crystal, space group, case, theory, remark, result
WMo2, P-3m1, +3% strain applied along the [0001] axis, PET-OMat-S (machine-learned potential), without LO-TO splitting, highest optical phonon frequency at Γ 232 cm^-1
TiWN2, R-3m, pressure: 1.5 GPa, GGA-PBEsol, -, N(E) within ~0.2 eV of E_F 0.515 states/eV per atom